First-principles data

We ran r2SCAN meta-GGA on an O atom (bonded to 2 In and 1 Ga; to 2 In and 2 Ga without the defect; 3.58 Å from the defect) at interstitial H (charge -1; as H on metal; nearest metals Zn at 1.7 Å, Zn at 1.7 Å, Ga at 2.6 Å, Ga at 3.0 Å and Zn at 3.6 Å) in amorphous In-Ga-Zn oxide (In:Ga:Zn = 1:3:2) (remark: not checked against measurements; a learned potential made the glass; usually not the lowest form at this charge; without the cell's charged background, about 0.2 eV higher per unit of positive charge; with the core hole its sign may differ) and found that its initial-state O 1s core-level binding energy shift relative to the O average in the defect-free film is -0.20 eV and its ΔEB(O 1s, initial state) with respect to the same site in the defect-free cell is 0.03 eV.

We ran r2SCAN meta-GGA on an O atom (bonded to 3 In and 1 Zn; 3.18 Å from the defect) at an O vacancy with one H 4.2 Å away (charge -1; as H on metal; the missing O was bonded to 2 In and 2 Zn; the metals nearest to the vacant site are In at 1.6 Å, Zn at 2.0 Å, Zn at 2.5 Å, In at 3.1 Å and Zn at 3.3 Å) in amorphous In-Zn oxide (In:Zn = 1:2) (remark: not checked against measurements; a learned potential made the glass; it may ionize in a larger cell; metals trap two of the electrons, and in HSE06 such forms are almost never as stable as charge +1; without the cell's charged background, about 0.2 eV higher per unit of positive charge; with the core hole its sign may differ) and found that its initial-state O 1s core-level binding energy shift relative to the O average in the defect-free film is -0.08 eV and its ΔEB(O 1s, initial state) with respect to the same site in the defect-free cell is -0.07 eV.